Computed values

[r²SCAN] Al (Fm-3m, cubic), interstitial O paired with Co substituting for Al, 108-site cell, 2.10 Å separation, no common host neighbours, O with 3 Al neighbours: nearest O–Al separation = 1.82 angstrom
[r²SCAN] interstitial O at the Σ75 (3 -4 0)/(2 -11 10) 52.2° asymmetric grain boundary in CsCl-type NiAl, stability rank 73 (of 141 sites, from the most stable down) by ML interatomic potential, 0.81 solute atoms per nm² of area (remark: it moved off that site as it relaxed; may depend on the cell's size): shortest O-Al contact = 1.79 angstrom, Voronoi polyhedron volume of the O impurity = 10.3 Å3